- (101)-oriented alpha-cristobalite SiO₂ with a silanol number of 4.9 OH/nm2 (all single silanols), reaction Ga-O-H* + Ti(OMe)4 → Ga-O-Ti(OMe)3* + MeOH (next cycle's ligand exchange; following O-H* + GaMe3 → O-GaMe2* + CH4 and then O-GaMe2* + H2O → O-GaMe(OH)* + CH4 and then O-GaMe(OH)* + H2O → O-Ga(OH)2* + CH4; the grafted Ga is bonded to one O and one OH of the surface), A_cell = 1.63 nm²: r2SCAN+rVV10 (remark: the reference surface relaxed to a lower form; the starting fragment isn't quite the equation's) highest occupied level of the slab (before the step, relative to vacuum) -7.74 eV, lowest unoccupied level of the slab (before the step, relative to vacuum) -1.66 eV, change in the cell's outward dipole (at the transition state, from the surface before the step) 0.06 e Å
- Si₃N₄ (amorphous, surface F: 4.3 nm⁻², surface NH: 4.3 nm⁻²), etch step (*N)2(*NH)SiF + HF(g) → (*N)2SiF2···*NH2 (HF adding across the Si-N back bond (to *NH)), Si with F at 1.59 Å and N at 1.69, 1.80 and 1.84 Å in the initial state, 1.16 nm² per cell: r2SCAN+rVV10 (remark: one patch of a glass that a learned potential made; one site of one small amorphous model; the surface is metastable, as it has a lower form) highest occupied level of the slab (before the step, relative to vacuum) -6.24 eV, lowest unoccupied level of the slab (before the step, relative to vacuum) -2.20 eV, change in the cell's outward dipole (at the transition state, from the surface before the step) -0.21 e Å, Hirshfeld charge of the reacting Si atom (at the transition state) 0.56 e
- hydroxylated α-Al2O3(0001), with 15.3 bridging OH per nm², reaction OH* + H2O2 → OOH* + H2O (surface group's replacement), 1.37 nm² cell: r2SCAN+rVV10 highest occupied level of the slab (before the step, relative to vacuum) -5.57 eV, lowest unoccupied level of the slab (before the step, relative to vacuum) -0.59 eV, change in the cell's outward dipole (at the transition state, from the surface before the step) -0.14 e Å
- SiC (4H polytype, (0001) surface, each top Si singly H-terminated), etch step (*C)SiH3 + H(g) → *C• + SiH4(g) (H• breaking the last Si-C back bond, from the Si side; once the site has reacted with 2 H2), A_cell = 0.98 nm²: r2SCAN+rVV10 (remark: may include the relief of strain in an etched pit; on the hexagonally stacked one of this polytype's two terraces) highest occupied level of the slab (after the step, with any gaseous product gone, relative to vacuum) -6.01 eV, lowest unoccupied level of the slab (after the step, with any gaseous product gone, relative to vacuum) -4.56 eV, change in the cell's outward dipole (after the step, with any gaseous product gone, from the surface before the step) 0.00 e Å
- hydroxylated monoclinic ZrO₂(001), with 7.5 bridging OH per nm², reaction O-H* + ZnEt2 → O-ZnEt* + C2H6 (first ligand exchange), A_cell = 1.07 nm²: r2SCAN+rVV10 highest occupied level of the slab (before the step, relative to vacuum) -7.10 eV, lowest unoccupied level of the slab (before the step, relative to vacuum) -2.70 eV, change in the cell's outward dipole (at the transition state, from the surface before the step) 0.04 e Å
- H-covered Si(110) with one adatom bound to each topmost Si, etch step (*Si)(*SiH)2Si• + CH3F(g) → (*Si)(*SiH)2SiF + CH3(g) (the dangling bond taking F from CH3F), A_cell = 1.25 nm²: r2SCAN+rVV10 (remark: its k-points omit Γ, so the gap may be too wide) highest occupied level of the slab (before the step, relative to vacuum) -5.07 eV, lowest unoccupied level of the slab (before the step, relative to vacuum) -3.87 eV, highest occupied level of the slab (after the step, with any gaseous product gone, relative to vacuum) -5.45 eV
- hydroxylated monoclinic-phase HfO₂(-111) at 2.3 terminal plus 2.3 bridging OH per nm², reaction O-H* + O-SiH2(NEt2)* → (O)2SiH2* + HNEt2 (later ligand exchange; following O-H* + SiH2(NEt2)2 → O-SiH2(NEt2)* + HNEt2; the grafted Si is bonded to one O of the surface), A_cell = 1.31 nm²: r2SCAN+rVV10 highest occupied level of the slab (before the step, relative to vacuum) -6.51 eV, lowest unoccupied level of the slab (before the step, relative to vacuum) -1.82 eV
- Ge(100)-(2×1), with one H on each dimer atom, etch step (*Ge)2(*GeH)Ge• + CH2F2(g) → (*Ge)2(*GeH)GeF + CH2F(g) (the dangling bond taking F from CH2F2), 1.28 nm² cell: r2SCAN+rVV10 (remark: its k-points omit Γ, so the gap may be too wide) highest occupied level of the slab (before the step, relative to vacuum) -4.93 eV, lowest unoccupied level of the slab (before the step, relative to vacuum) -4.18 eV, highest occupied level of the slab (after the step, with any gaseous product gone, relative to vacuum) -5.22 eV